At the r2SCAN meta-GGA level, Al-site Mn at the symmetric tilt grain boundary with (112) boundary plane and [1-10] tilt axis in θ-CuAl2 (solute on the Al site 0.9 Å away from the interface plane, boundary area of 0.83 nm² per solute atom) (remark: not checked against measurements) shows a segregation energy E_seg (zero: solute substituting in bulk CuAl2, negative: bound) of -0.46 eV.